Calculated properties

diamond cubic Si (Fd-3m), B on Si's site next to interstitial C, charge -1 by r2SCAN meta-GGA (remark: such values missed their lab check; one k-point can split like atoms by about 0.3 eV; the frozen core may make Si's shifts 10 to 20% too large) => average change in silicon 2p binding energy from its perfect-crystal value for 4 atoms 4.0 Å from the defect center (initial-state approximation) -0.31 eV